Simulation summary

ScPdAgAu (space group I-4m2) / DFT (r2SCAN) / position of the reflectivity dip: 550 nm / R_min at the reflectivity dip: 47 %